Simulation summary

crystal, space group, case, functional, remark, formation enthalpy [eV per atom], expt.
Ta3Ga, Cmmm, -, revPBE, doubtful: it includes the strain energy of another functional's geometry, -0.1, -
ordered IrGe0.5Si0.5, P2_1, -, BLYP, doubtful: it includes the strain energy of another functional's geometry, -0.1, -
In6PAs3Sb2, Cm, -, LDA, doubtful: it includes the strain energy of another functional's geometry, 0.0, -
RbKMnF4, I4mm, -, r²SCAN, doubtful: it includes the strain energy of another functional's geometry, -3.0, -
Sn3Sb4, P6_3/m, -, PET-MAD-S 1.6 (machine-learned potential), -, 0.2, -
ZrSnS2Se2, -, 2D sheet, r²SCAN, -, -1.0, -
ordered Sn0.5Si0.5O2, Cc, -, RPBE, doubtful: it includes the strain energy of another functional's geometry, -1.9, -
pilsenite (Bi4Te3), -, -, LDA, doubtful: it includes the strain energy of another functional's geometry, -0.2, -
CoNiGe2, P2_1, -, LDA, -, -0.2, -
Fe2NCl, P3m1, -, PBEsol, -, -0.2, -
YAlO3, Cm, -, MACE-MPA-0 (machine-learned potential), -, -3.2, "YAlO3 (perovskite, Pnma): formation enthalpy -1813.4 kJ/mol (298 K)"
In7GaPSb7, Cm, -, PET-OMat-S (machine-learned potential), -, -0.1, -
TaSbO5, P1, P1 atomic arrangement with 33% mixed pairs, PBEsol, -, -2.1, -
Rb2Ni3MnF12, R-3m, -, PBE+U, -, -2.6, -
WReCo2P2, Pmn21, -, rSCAN, doubtful: it includes the strain energy of another functional's geometry, -0.3, -
AlSb, F-43m, -, PBE, -, -0.2, formation enthalpy -12.034 kcal/mol (298 K)
Fe7Ru, P-6m2, -, SCAN, "doubtful: a missing or small moment may come from starting with too little spin, or none", 0.5, -
YBiSc8Ga2N12, C2/m, -, r²SCAN, -, -1.4, -
In2CH2, I-4m2, -, r²SCAN, -, 0.6, -
NaSnS2, Fd-3m, -, PBE, doubtful: it includes the strain energy of another functional's geometry, -0.7, -
GdLaPt4, F-43m, -, PET-OMat-S (machine-learned potential), -, -1.1, -
ordered Hf0.75Zr0.25S2, P-4m2, -, vdW-DF-cx, doubtful: it includes the strain energy of another functional's geometry, -1.6, -
C14 SrMg2, P6_3/mmc, -, optB88-vdW, doubtful: it includes the strain energy of another functional's geometry, -0.1, "formation enthalpy -21.3 kJ/mol (MgZn2 type (C14), 298 K)"
Li3CuF6, R-3, -, PBE, -, -2.3, -
ReVS2Se2, P3m1, -, LDA, doubtful: it includes the strain energy of another functional's geometry, -0.6, -
ordered Mg0.5Zn0.5Se, P3m1, -, PBE, doubtful: it includes the strain energy of another functional's geometry, -1.0, -
NaLiHgTe2, P-4m2, -, PBEsol, -, -0.5, -
ordered Ge0.5Si0.5O2, Pmma, -, PBE, -, -2.1, -
TiTaRu2, Fm-3m, -, SCAN, -, -0.7, -
Ba2TiSnO6, Fm-3m, -, PBE, -, -2.6, -
TaAs2, I4/mmm, -, PET-MAD-S 1.6 (machine-learned potential), -, -0.2, -
Ti3MoN4, Cmmm, -, SCAN, doubtful: it includes the strain energy of another functional's geometry, -1.6, -